Calculated properties

PBEsol+DMFT run on Fe2Te (P-3m1, no. 164), two-dimensional structure, 2 layers finished: long-time d-shell moment in the paramagnet (maximum over sites) = 2.096 μB, highest instantaneous on-site magnetic moment of the d electrons = 2.481 μB